Calculated properties

According to rVV10, laitakarite (Bi4Se2S) (P = 1.5 GPa) has a cell volume per atom of 29.9 A^3/atom.

At the PBEsol level, Au2Cs3I in Immm shows a cell volume per atom of 48.9 A^3/atom.

According to MACE-MPA-0+D3(BJ) (machine-learned potential), Rb2InBiI6 in R3 (at 1 GPa) (remark: doubtful: it relaxed to a cell whose proportions differ from the given one's by over 8%; without LO-TO splitting) has a highest phonon wavenumber at q = 0 (without LO–TO splitting) of 120 1/cm.

At the DSH level, Zn2Hg2CdS5 in R3m (using the MgHg2Zn2S5 cell parameters) shows a calculated lowest direct bandgap of 1.904 eV.

According to PBEsol, Cd2SrF6 in P-31m has a bulk modulus of 60 GPa.

According to vdW-DF3-opt1, Sn3Ge2S10 in P-3m1 (-2.4% biaxial strain in the (0001) plane) has an elastic strain energy of 12.91 meV/atom and a ⟨σ_∥⟩ (tension positive) of -4.139 GPa.

At the PBEsol level, SrCdIn2Ge in I4mm shows a cell volume per atom of 25.9 A^3/atom.

According to PET-OMAD-S (machine-learned potential), InScS2 in P6_3/mmc (biaxial ε_∥ = -3%, (0001) plane) has a softest optical mode frequency at q = 0 (negative if unstable) of 39.22 1/cm.

According to AM05, Sn4V4ZrHf3 in Amm2 (remark: doubtful: it includes the strain energy of another functional's geometry) has an E_f of -0.24 eV per atom.

At the r2SCAN+SOC level, Ga4NAs3 in Amm2 shows a D(E) averaged from about 0.2 eV below to about 0.2 eV above E_F of 0.090 states/eV per atom.

At the r2SCAN-L level, LaIrGe2Sn in I4mm shows a cell volume per atom of 22.0 A^3/atom.

According to optB86b-vdW, Zr2NiAl in Pmm2 has a cell volume per atom of 17.8 A^3/atom.

At the PBEsol level, MoTiGe in I4/mmm shows a D(E) averaged from about 0.2 eV below to about 0.2 eV above E_F of 0.662 states/eV per atom, an isotropically averaged Drude plasma energy of 4.344 eV, a basal-plane Drude plasma energy ħω_p of 4.336 eV, a Drude ħω_p (c-axis component) of 4.359 eV, a direction-averaged ρλ of 11.93 10⁻¹⁶ Ω m² and a bulk resistivity × MFP, basal plane of 12.15 10⁻¹⁶ Ω m².

According to r2SCAN+rVV10, TiHf3C2N2 in Pmm2 has a D(E) averaged from about 0.2 eV below to about 0.2 eV above E_F of 0.210 states/eV per atom.

At the PET-OMat-S (machine-learned potential) level, Cs2PbCl6 in P-3m1 shows an E_f of -1.52 eV per atom.

According to MACE-MPA-0 (machine-learned potential), GaMn2W in Fm-3m has an E_f of -0.13 eV per atom.